DFT results

greenockite (CdS), tin-for-cadmium substitution (Sn_Cd) | r2SCAN+rVV10 with HSE06 band edges (remark: a further charge may be stable) | q_max (stable charge states) 2 e | minimum stable charge q_min 0.00 e
LaF3 (0001), reaction La(NH3)* + 3 F* → La vacancy + LaF3(NH3)(g) at a top La atom (originally bonded to 9 F), 1.33 nm² supercell | r2SCAN+rVV10 (remark: not checked against measurements) | ΔE_des of the etch product 6.29 eV
amorphous oxide of In and Ga in the atomic ratio 2:1, Ga atom (bonded to 5 O; 3.67 Å from the defect) at an O vacancy holding two H (charge 0; as two H on metals; the missing O was bonded to 3 In and 1 Ga; nearest metals Ga at 1.9 Å, In at 2.2 Å, In at 2.3 Å, In at 2.5 Å and In at 3.4 Å) | r2SCAN (remark: such values missed their lab check; a learned potential made the glass) | ⁷¹Ga quadrupole coupling constant (C_Q) 23.6 MHz | ηQ 0.50
sapphire (Al2O3), osmium-for-aluminum substitution (Os_Al), charge -1, atom: Al with 6 O at 1.79 to 2.01 Å, 3.3 Å from the defect | r2SCAN | ground-state q_Bader(Al) 2.51 e | change in Al Bader charge relative to the perfect crystal 0.00 e
GaN (gallium nitride), hydrogen-vacancy pair (H_i–v_N), charge +1, spin 1/2, about Cs symmetry, nucleus: Ga with 4 N at 1.94 to 1.95 Å, 3.12 Å from the atom with the most spin, mean of 2 alike | r2SCAN on HSE06 geometries (remark: this charge is never the stable one; the isotropic part lacks core polarization; in a test radical the isotropic part was over 25% off the all-electron value) | ⁶⁹Ga isotropic hyperfine coupling 55.1 MHz | anisotropic part (A∥ − a_iso)/2 of the ⁶⁹Ga hyperfine interaction 2.97 MHz
the first transition state in the aqueous oxidation of the Si-Sn bond of Si(OH)3-SnH3 (a cluster model of SiGeSn) by peracetic acid, 3 further explicit waters, etchant at 1 mol/L, multistep oxidation; at this point: Si-O forms | B3LYP-D4/C-PCM | Si-Sn bond distance (bond to the leaving group) 2.630 Å | magnitude of the imaginary vibrational frequency 127 cm-1 | Si-O distance (forming bond) 2.211 Å | angle θ between the incipient bond and the bond to the leaving group (LG) 176 deg
monoclinic HfO2 in P21/c, No. 14, nitrogen-nitrogen pair (N_O–N_O), charge +1, spin 1/2, on the O site with 3 Hf at a mean 2.08 Å and the O site with 3 Hf at a mean 2.08 Å, about C1 symmetry, nucleus: N with 1 N at 1.36 Å and 3 Hf at 2.19 to 2.20 Å, part of the defect, 1.36 Å from the atom with the most spin | PBEsol on HSE06 geometries | isotropic part of the nitrogen-14 hyperfine tensor 2.21 MHz | ¹⁴N anisotropic hyperfine constant b (A∥ = a + 2b) 12.8 MHz | spin density integrated over the atom's Voronoi cell 0.254 electrons
interstitial F at the coincidence interface of C54 TiSi2(001) with Si-terminated 3C-SiC(111), solute coverage of one atom per 0.59 nm², surface unit cells matched 3:7, relative rotation 10.7°, 1.6% and 1% strain on SiC, a < b < c setting | r2SCAN (remark: this method missed its lab check; an idealized interface, with no sites tried inside the SiC; includes a transfer of charge that parted faces wouldn't have) | solute-induced change in the work of separation per solute atom in the Rice-Wang model, solute on the SiC side after fracture (negative = embrittling) -3.30 eV | segregation-induced change in W_sep per unit area (solute staying on the SiC fracture surface) -0.90 J m⁻²
SiOCN (amorphous, 11 at% H, model formula Si40O40N18C10H14), reaction Si-N + HF → Si-F + H-N of one molecule with one Si-N bond, for one 1.77 Å bond taken as typical, with N (3-fold coordinated by Si, at 107° and 122° to the bond) displaced from the attacked Si (coordinated to 1 O, 2 N and 1 C) | r2SCAN+rVV10 (remark: the glass is a bond-switching model; the molecule splits at another bond first; the attacked bond doesn't fully break) | zero-point energy correction to the reaction energy (relative to the free gas and the empty glass) 0.14 eV
hydroxylated m-ZrO2(001) with 7.5 bridging OH groups per nm², reaction O-HfCl3* + H2O → O-HfCl2(OH)* + HCl (co-reactant's ligand exchange; following O-H* + HfCl4 → O-HfCl3* + HCl; the grafted Hf is bonded to two O and one OH of the surface), 1.07 nm² supercell | ωB97M-V//r2SCAN+rVV10 (remark: not checked against measurements; other bonds change too) | E_rxn (separated products vs. separated reactants) -0.06 eV | energy of the adsorbed products relative to the separated reactants, before desorption -0.55 eV | ΔE_des of the gaseous product 0.48 eV
bare amorphous InGaZnO4, surface Zn atom (bonded to 5 O; 3.0 Å below the adsorbate-free surface's top heavy atom) beside reacted AlEt3 (split into C4H10Al (on O) and C2H5 (on Ga)), coverage 0.86 per nm² | HSE06 ΔSCF on r2SCAN+rVV10 geometries (remark: its lab check passed, but had no case like this; one small patch, and a learned potential made the glass; other products may be lower) | XPS chemical shift of Zn 2p3/2 from the substrate component 0.16 eV
gas-phase reaction SiF4 + H2S → SiF3(SH) + HF | ωB97M(2)//PBE0-D3(BJ) (remark: not checked against measurements) | enthalpy of reaction at 298 K 89.8 kJ/mol
α-cristobalite SiO2(101) functionalized with 4.9 NH2 groups per square nanometer, reaction NH2* + aniline → NHPh* + NH3 (surface group's replacement), cell area 1.63 nm² | RPBE//r2SCAN+rVV10 (remark: not checked against measurements; the surface is metastable, as it has a lower form) | E_ads before reaction (negative = bound) 0.07 eV | energy of reaction ΔEr (reactants and products both separated) 0.19 eV | reaction energy ΔEr before product desorption, referenced to the separated reactants 0.11 eV | energy required to desorb the gaseous product 0.08 eV
Al/Co-terminated CoAl(110) with adsorbed PH3 | r2SCAN+rVV10//rev-vdW-DF2 (remark: the same calculation in rev-vdW-DF2 missed its lab check; the slab's lower magnetic state isn't used) | Ead (negative = bound) -1.93 eV
aqueous-phase acidic hydrolysis of the silicon–nitrogen bond by H3O⁺ in silicon nitride modeled as the Si(OH)2F-NHSiH3 cluster, associative pathway, 3 additional explicit waters, etchant concentration 1 mol/L | PBE0-D3(BJ)/SMD//B3LYP-D4 (remark: this method missed its lab check; ωB97M-V's Si-N barriers are far below those from measured etch rates) | free energy of activation ΔG_act (25 °C, max. rise from reactants or any prior minimum) 51.1 kJ/mol | lg(k/s⁻¹) per bond from Eyring theory at 25 °C and c(etchant) = 1 mol/L 3.8
V_O in TiN(001)/a-ZrO2/TiN(001) with 5.2 additional O/nm², 3-fold Zr-coordinated site in a-ZrO2, 7.3 Å from the electrode's outermost plane at interface 2, 8.6×10¹³ cm⁻² | HSE06 (remark: one site in one model; the defect moves or rebonds away from this site; includes another atom's leaving its site; only metastable here; includes a wider rearrangement of the stack; a lone defect's would differ; not checked against measurements) | formation energy at the Fermi energy of the electrode, using the O2 molecule as the chemical potential reference 3.73 eV | ΔE_scav for this O taking an inner N site of the electrode, with the N displaced towards or into the interface, negative if favorable 3.56 eV | scavenging energy for moving this site's O into an existing N vacancy in the electrode (negative = favourable) -0.61 eV | energy to move O from this site to the nearer interface (negative if favorable) 2.50 eV
the gas-phase reaction GaF3(NH2Me) → GaF3 + MeNH2 | a collision-limit estimate on r2SCAN-D4//PBE0-D3(BJ) (remark: not checked against measurements) | upper-bound log10 k(p→∞) at 200 °C, with k in s⁻¹ -1.1 | upper-bound log10 k(p→∞) at 300 °C, with k in s⁻¹ 2.2 | upper-bound log10 k(p→∞) at 400 °C, with k in s⁻¹ 4.4
gaseous WOBr3, name: tribromooxotungsten | ωB97X-D3(BJ) | largest bromine–tungsten–oxygen bond angle 117 deg
gas-phase reaction Sc(acac)3 → Sc(CH3C(O)CHCO)(acac)2 + CH3, acac: acetylacetonate | a collision-limit estimate on PBE0-D3(BJ) with Lindemann falloff (remark: not checked against measurements) | upper-limit log10 k (k in s⁻¹) at 300 °C with 100 Pa of N2 as bath gas -14.8
SiF2(CH3)2 on the (0001) surface of ruthenium | rev-vdW-DF2 | ΔE_ZPE,ads 0 eV | total net Bader charge summed over the adsorbate atoms -0.06 e | work function shift on adsorption at 1 adsorbate per 1.02 nm² -0.34 eV | highest-frequency harmonic mode of the adsorbate 3023 cm-1
amorphous Si3N4 with 4.3 NH2 and 4.3 NH per nm², reaction Ru(tmm)(CO)3 → Ru(tmm)(CO)2* + CO (Ru(tmm)(CO)3 = tricarbonyl(trimethylenemethane)ruthenium) at a full inhibitor layer of benzotriazole (bound by benzotriazole + NH2* → C6H4N3* + NH3; 3.4 per nm²), less one molecule per cell,, 1.16 nm² cell, gas at 10 Pa | transition-state theory on ωB97M-V//r2SCAN+rVV10 (remark: not checked against measurements; an unconfirmed saddle; its edge-sharing tetrahedra may be unusually reactive; one patch of a glass that a learned potential made; the slab has a lower form; with estimated vibrations) | log10 of the net turnover frequency in s⁻¹ at 150 °C, neglecting competing reactions -10.8 | log10 of the net turnover frequency in s⁻¹ at 250 °C, neglecting competing reactions -8.8 | log10 of the net turnover frequency in s⁻¹ at 350 °C, neglecting competing reactions -7.4
C out-diffusion at the Rh(110) surface, 1.6 C atoms/nm², from the lowest-energy site at a depth of 2.15–4.3 Å to the lowest-energy site within 2.15 Å below the surface | r2SCAN+rVV10 on rescaled rev-vdW-DF2 geometries | Ea (overall, without ZPE) 1.58 eV
gaseous Ir(Me-amd)⁺, doublet, cation of: (N,N'-dimethylacetamidinato)iridium | ωB97X-D3(BJ) | shortest center-to-ligand Ir-N distance 1.911 Å | longest Ir–N distance from the central atom to a ligand 1.930 Å | bond angle ∠(N–Ir–N) 66 deg
gas-phase electron-impact dissociative ionization e + WOS → WO⁺ + S + 2e | B2GP-PLYP-D3(BJ)//ωB97X-D3(BJ) (remark: not checked against measurements; a ground state's spin is unsure) | reaction threshold energy from thermochemistry at 0 K 12.82 eV